A Cu-on-Pt substitution (Cu_Pt) in a sheet of PdPtTe3S (1/4 substitution) was studied in rVV10, where its substitution energy E_sub equals 1.2 eV.
The (100) surface of Ti4NbGe3 [I4/mcm] (10.0 Å film) was studied in HISS (remark: doubtful: it includes the strain energy of another functional's geometry), where its E_surf equals 2.4 J m⁻².
Neutral interstitial O (O_i) in Al3CuNi2 [P2_1/m] (supercell of 24 atoms) was studied in r2SCAN+rVV10, where its average DOS within approximately ±0.4 eV of the Fermi level equals 0.283 states/eV per atom.
Within optB86b-vdW, Sc6N5 [C2/m] is found to have an average DOS within approximately ±0.4 eV of the Fermi level of 0.235 states/eV per atom.
Within PBEsol, a Si-on-C substitution (Si_C) in rock-salt tantalum(IV) carbide [Fm-3m] (1/27 substitution) is found to have an average DOS within approximately ±0.4 eV of the Fermi level of 0.313 states/eV per atom.
NiHf2P [P2_1/m] was studied in OFR2, where its average DOS within approximately ±0.2 eV of the Fermi level equals 0.582 states/eV per atom.
A Sb-on-Te substitution (Sb_Te) (next to 3 Ga) in a sheet of Ga4In2Te3S3 (1/9 substitution) was studied in HSE06, where its calculated max. energy gap near EF equals 1.652 eV and its calculated occupied-unoccupied gap equals 0.000 eV.
Within HSE06, a (0 0 1)-oriented surface of SnTi2 [I4/mmm] (4.5 Å thick film) is found to have a vacuum work function of 3.5 eV.
A (1 0 0)-oriented surface of GaMgAs [C2] (11.1 Å thick film) was studied in PBEsol, where its E_surf equals 0.5 J m⁻².
A Sb-on-As substitution (Sb_As) (next to 4 Ga) in AlGa4P3As2 [Cm] (1/6 substitution) was studied in PBEsol, where its calculated max. energy gap near EF equals 1.226 eV and its calculated occupied-unoccupied gap equals 1.226 eV.
A neutral La interstitial in LaZr2Ga2 [I4/mmm] (25-atom cell) was studied in HSEsol, where its average DOS within approximately ±0.4 eV of the Fermi level equals 0.730 states/eV per atom.
Within HSEsol, a neutral vacant Y site (Va_Y) (8-fold site) in Zn2PtY3 [P-3m1] (supercell of 36 atoms) is found to have an average DOS within approximately ±0.4 eV of the Fermi level of 0.507 states/eV per atom.
Within SevenNet-l3i5 (machine-learned potential), Sn3Ag2NiPd6 [C2/m] is found to have a heat of formation of -0.4 eV/atom.
A Cl-on-S substitution (Cl_S) in Y4SeS2 [R-3m] (1/8 substitution) was studied in r²SCAN, where its a-axis lattice constant equals 3.911 Å, its c-axis length equals 38.43 Å, its average bond length at the dopant site (6 nearest neighbors) equals 2.838 Å and its relative change in volume per atom equals 0.161 %.
Within r2SCAN+D3(BJ)-ATM, a (0 1 0)-oriented surface of CaP4 [P2_1/c] (12.9 Å thick film) is found to have a calculated bandgap of 0.9 eV.
Within DD-RSH-CAM, a Cd-on-Zn substitution (Cd_Zn) in Au2ZnF8 [P2_1/c] (1/4 substitution) is found to have a calculated max. energy gap near EF of 7.756 eV and a calculated occupied-unoccupied gap of 7.756 eV.
RuTaLiSi [F-43m] was studied in PBEsol, where its calculated max. energy gap near EF equals 0.511 eV and its calculated occupied-unoccupied gap equals 0.511 eV.
Within r2SCAN+SOC, PdMoWV [I4mm] (remark: doubtful: the average over energy may be far from the value at the Fermi level itself, and can even change the other way) is found to have an average DOS within approximately ±0.4 eV of the Fermi level of 0.669 states/eV per atom.
Within PBEsol, a Pt-on-Ag substitution (Pt_Ag) (next to 12 Ag) in Ag7Au [Fm-3m] (1/28 substitution) is found to have an average DOS within approximately ±0.4 eV of the Fermi level of 0.261 states/eV per atom.
A (0 1 0)-oriented surface of GeSi3C3Sn [Amm2] (6.9 Å thick film) was studied in r2SCAN+SOC (remark: doubtful), where its average DOS within approximately ±0.2 eV of the Fermi level equals 0.404 states/eV per atom.
Within HSE06, CuScB [Cmcm] (remark: doubtful: it includes the strain energy of another functional's geometry) is found to have a heat of formation of -0.5 eV/atom.
Sr substituting for Ca (14-fold site) in Ca2PdAu3In2 [P3m1] (1 in 8) was studied in PET-MAD-S 1.6 (machine-learned potential), where its substitution energy E_sub equals 0.2 eV.
A neutral vacant Y site (Va_Y) in yttrium nickelate (YNiO3) [R-3c] (supercell of 40 atoms) was studied in SOGGA (remark: doubtful), where its spin polarisation near the Fermi level equals -0.13 %.
Within HSE06, the (11-20) surface of CsICl6 [R-3m] (10.0 Å film) is found to have an E_surf of 0.0 J m⁻².
Within HSE06, Pt8GaCu7 [C2/m] (middle pair) is found to have an average DOS within approximately ±0.4 eV of the Fermi level of 0.325 states/eV per atom.
A (0 0 1)-oriented surface of AlAu [P4/nmm] (5.3 Å thick film) was studied in r²SCAN (remark: doubtful), where its average DOS within approximately ±0.2 eV of the Fermi level equals 0.272 states/eV per atom.
Rb2ScAlF4Cl4 [I4/mmm] was studied in PET-MAD-S 1.6 (machine-learned potential), where its isotropic aggregate VS equals 3.016 km s⁻¹ and its ΘD (elastic) equals 361.2 K.
Within r2SCAN+rVV10, neutral interstitial F (F_i) in potassium manganese trichloride (KMnCl3) [P2_1/m] (30-atom supercell, referenced to the pure elements) (remark: not the ground state; doubtful: it includes the strain energy of another functional's geometry) is found to have a defect formation enthalpy ΔHf of -2.6 eV.
Within SG4, Hf substituting for Zr in ZrIrPt2 [P4/mmm] (1 in 8) (remark: doubtful: it includes the strain energy of another functional's geometry) is found to have a substitution energy E_sub of -0.2 eV.
Within r²SCAN, a Si-on-Ga substitution (Si_Ga) in Al2GaScN4 [Cmmm] (1/4 substitution) is found to have a substitution energy E_sub of 0.1 eV.
Within r²SCAN, the (001) surface of CaScCuSe3 [P21/m] (16.9 Å film) is found to have an E_surf of 0.4 J m⁻².
Within PBEsol, the (311) surface of MoCr [Fd-3m] (3.6 Å film) (remark: doubtful) is found to have an E_surf of 3.3 J m⁻².